DFT results

- VMoBr6 (P-31m): rVV10 net magnetic moment μ 0.51 μB/atom
- Ca2FeMoBi4 (P-4m2): DFT (PBE) DOS near EF (about ±0.2 eV) 0.630 states/eV per atom, spin polarization around the Fermi energy -17.37 %, maximum local spin moment 2.489 μ_B
- KNbS3 (No. 160): DFT-LDA (remark: without LO-TO splitting) highest Γ-point phonon frequency 398 cm^-1
- silicon dioxide (No. 33), +2.25% shear strain between [100] and [010]: DFT (PBEsol) electron band mass 0.53 m₀ [experiment: SiO2 (amorphous): electron mass 0.5 m_e (film, tunnelling effective mass, thermally grown thin oxide, Fowler-Nordheim tunnelling)]
- wurtzite ZnS (P63mc), +2.4% uniaxial strain along [11-20], other dimensions held: Stillinger-Weber (force field) energy difference ΔE with respect to the unstrained lattice 3.588 meV per atom, uniaxial tensile stress (negative in compression) 2.462 GPa
- Zr3TaTe8 (P2/m): SCAN (remark: doubtful: the average over energy may be far from the value at the Fermi level itself, and can even change the other way) DOS near EF (about ±0.4 eV) 0.391 states/eV per atom
- potassium arsenite (No. 166): RPBE lowest optical-branch frequency at the BZ center (negative for an imaginary mode) -196.9 cm^-1
- K2NiF4-type Ca2GeO4 (I4/mmm): DFT (PBE) computed bandgap energy 3.27 eV